Zr2NbCN2 (010) surface (Imm2), 9.0 Å slab by r2SCAN+rVV10 (remark: doubtful) -> DOS within ~0.2 eV of EF 0.342 states/eV per atom
ordered Si0.5Ge0.25Sn0.25 (11-20) surface (P3m1), 6.2 Å layer with hydrogen surface passivation by DFT-r2SCAN (remark: doubtful: it includes the strain energy of another functional's geometry) -> γ (relative to bulk and molecular H2) 0.201 J m-2
HfSnO4 (I4_1/amd), hafnium-site vanadium, site fraction 1/4 by DFT-PBE -> substitutional energy 4.91 eV
zinc telluride (ZnTe), tellurium-site bismuth, site fraction 1/16 by DFT-PBE -> cell length a 6.189 Å, average distance from the impurity site to the 4 nearest atoms 2.685 Å, change in cell volume per atom 0.475 %
WVO4 (100) surface (Cmmm), 13.3 Å slab by DFT-PBE -> calculated band gap 0.00 eV
LaScTa2O8 (Cm), neutral copper interstitial, 24-atom simulation cell, with respect to the elemental phases by MACE-MPA-0 (machine-learned potential) -> energy of formation 2.41 eV
ordered In0.5Ga0.25Al0.25Sb (I-42m) by DFT-r2SCAN -> CBM effective mass 0.03 m_0
Al5GaNP2As3 (Cm) by PET-MAD-S 1.6 (machine-learned potential) -> highest Γ-point phonon frequency of the simulation cell 600.6 cm^-1, excess enthalpy over a mechanical mixture of Cm Ga6NP2As3 and Cm Al6NP2As3 23.82 meV atom⁻¹
lithium indate (LiInO2) (I4_1/amd), (001)-oriented surface, 9.5 Å slab by PBE+D3(BJ) -> ionization energy 5.22 eV
CsCl-type MgPd (Pm-3m) by DFT-r2SCAN -> DOS within ~0.4 eV of EF 0.354 states/eV per atom
Ga2AlAs3 (010) surface (Imm2), 18.3 Å slab by vdW-DF-cx -> E_vac − E_CBM 4.25 eV
Mg2ZrO4 (Imma) by DFT-PBEsol -> cell length a 6.048 Å, b-axis lattice constant 6.306 Å, lattice parameter c 8.652 Å